Calculated properties

KAuCl3 (P21/c) by r2SCAN+rVV10 → formation energy from the elements -1.24 eV atom⁻¹
Ni4MnEr (F-43m) by DFT (r2SCAN) → formation energy from the elements -0.37 eV atom⁻¹
HfLiSbS4 (Imma) by DFT (r2SCAN) → formation energy from the elements -1.23 eV atom⁻¹
La2MgAg4In3 (P-4m2) by DFT (r2SCAN) → formation energy from the elements -0.36 eV atom⁻¹
Rh2Pt4Cu3 (C2/m) by DFT (r2SCAN) → formation energy from the elements -0.05 eV atom⁻¹
Pd9Mn2Sb (P4/mmm) by DFT (r2SCAN) → formation energy from the elements -0.37 eV atom⁻¹
Ca2AgNiN2 (Pmmm) by DFT (r2SCAN) → formation energy from the elements -0.58 eV atom⁻¹
ReBaF8 (P4/nmm) by DFT (r2SCAN) → formation energy from the elements -2.98 eV atom⁻¹